We ran PET-OMat-S (machine-learned potential) on SiGe4C (space group P3m1) (under 4.5 GPa pressure) (remark: without LO-TO splitting) and found that its top zone-centre optical mode is 636 cm^-1.